Computed values

BaGe in contact with 4H-SiC(0001̄)
functional: r2SCAN with HSE06 band edges
remark: this method failed its lab check
Φ_Bn: 1.64 eV
Φ_Bp: 1.50 eV

Ba₂SnO₄(001) on an InGaAs₂(001) [zincblende (100)] substrate
functional: r2SCAN+rVV10 with HSE06 band edges
band offset VBM(film) − VBM(substrate): -2.95 eV
band offset CBM(film) − CBM(substrate): 0.91 eV

ErSi in contact with CdSe(0001̄)
functional: r2SCAN
γ_int: -1.18 J/m^2

PtTe(0001)/Ta₂O₅(110) junction
functional: r2SCAN+rVV10
smallest cross-interface atomic separation: 2.94 Å
interface dipole: -0.72 eV

In2Se3-oct/GaTe bilayer
functional: r2SCAN+rVV10 with HSE06 band edges
band offset CBM(top layer) − CBM(bottom layer): -1.509 eV

VB in contact with ZnO(101̄0)
functional: r2SCAN
γ_int: 2.74 J/m^2

crystalline V3MoN4 on amorphous HfO2 with 4.5 O/nm² between them
functional: r2SCAN with HSE06 band edges
remark: a learned potential made the glass; doubtful
Φ_Bp: 2.832 eV

Fddd TiSi2(001) on I41/a BaMoO4(001)
functional: r2SCAN+rVV10 with HSE06 band edges
remark: this method failed a lab check: a barrier's change between two metals on one substrate
Φ_Bn: 0.71 eV
Φ_Bp: 4.82 eV

WO₃(001)/SrZnF₄(001) junction
functional: r2SCAN+rVV10
separation work: 0.98 J/m^2
smallest cross-interface atomic separation: 2.01 Å
interface dipole: -0.11 eV

a-Be₀.₇Zr₀.₃O₁.₃–GaN interface
functional: r2SCAN
remark: a learned potential made the glass
dielectric layer mass density: 3.835 g/cm^3
high-frequency dielectric constant of the insulator: 3.522

HgₓMg₁₋ₓTe (x = 0.625)/MgTe interface on a (110) CdTe substrate
functional: HSE06 + spin-orbit coupling
band offset CBM(second layer) − CBM(first layer): 1.380 eV
band offset VBM(first layer) − VBM(second layer): 0.750 eV
calculated energy gap of the first layer: 0.762 eV
calculated energy gap of the second layer: 2.891 eV

Mo2B on In2AsP(001)
functional: r2SCAN
γ_int: 1.36 J/m^2